Simulation summary

Rb2CdICl3 (space group Immm)
functional: PBE+D3(BJ)
remark: doubtful: the cell and its end members may not have kept one structure
enthalpy of mixing ΔH_mix from the I4/mmm end members Rb2CdCl4 and Rb2CdI4: 54.00 meV/atom